Simulation summary

With PET-OMAD-S (machine-learned potential), we obtain for RhAsTe (P213) a compression modulus of 123 GPa.
With GGA-PBEsol, we obtain for GaIn2AsSb2 (I-4m2) a compression modulus of 49 GPa.
Calculations on Mg3HgTe3Se (Pm) with DFT-LDA yield a compression modulus of 42 GPa.
Calculations on Cu2ZrYGe2 (P-6m2) with GGA-PBEsol yield a compression modulus of 115 GPa.
Calculations on SnNi2Co2Y (Cmmm) with GGA-PBEsol yield a compression modulus of 147 GPa.
Calculations on Ni2ZrZn (P4/mmm) with GGA-PBEsol yield a compression modulus of 151 GPa.
Calculations on ordered Si0.25Ge0.75S (Cm) with rVV10 yield a compression modulus of 29 GPa.
Calculations on FeMn2CrZr2 (C2/m) with GGA-PBEsol (remark: doubtful) yield a compression modulus of 178 GPa.
Calculations on ScHf3Zr2 (P-62m) with MACE-MPA-0 (machine-learned potential) yield a compression modulus of 99 GPa.
Calculations on CoIrMnGe (F-43m) with DFT-LDA yield a compression modulus of 254 GPa.
With HSE03, we obtain for Al6CuTi (Fm-3m) a compression modulus of 106 GPa.
With HSE, we obtain for ZrSc2Mg (P4/mmm) a compression modulus of 60 GPa.
With GGA-PBEsol, we obtain for AlB2-type magnesium diboride a compression modulus of 151 GPa. Experimentally, it has a bulk modulus of 151 GPa.
With HSE, we obtain for TiZr3O (Pm-3m) a compression modulus of 142 GPa.
With GGA-PBEsol, we obtain for ZnBa2 (Amm2) a compression modulus of 16 GPa.
With HSE, we obtain for GaCuTiSc (P4mm) a compression modulus of 107 GPa.